DFT results

Formula  Space group  Case  Method  Remark  Maximum zone-center phonon frequency (no LO-TO splitting) [1/cm]
GePbPd5  P4/mmm  -  DFT (r2SCAN)  without LO-TO splitting  235
Ag2BaMgO8P2  P-3  -  SevenNet-0 (machine-learned potential)  without LO-TO splitting  1059
Ir2CoNiAl4  P4mm  -  PET-OMat-S (machine-learned potential)  without LO-TO splitting  430
C10H16N4O4  P2_1/c  at 2 GPa  r²SCAN+D3(BJ)  without LO-TO splitting  3252
Co2Ge2Pt  P4/mbm  -  MACE-MPA-0 (machine-learned potential)  without LO-TO splitting  246
AsC2InV4  P-6m2  -  PET-OMat-S (machine-learned potential)  without LO-TO splitting  647
C4Mo2SiTi  P3m1  -  hybrid DFT (HSE06)  without LO-TO splitting  733
Al4CoRu2  R-3m  -  MACE-MPA-0 (machine-learned potential)  without LO-TO splitting  334
Hf2Rh6C  Fm-3m  -  DFT-PBEsol  without LO-TO splitting  602
AlGa2GdNi4  R-3m  -  SevenNet-0 (machine-learned potential)  without LO-TO splitting  356
Sr2UP2O10  C2/m  -  DFT-PBEsol  without LO-TO splitting  1129
NbMoAgAl5  Pmm2  -  hybrid DFT (HSE06)  without LO-TO splitting  380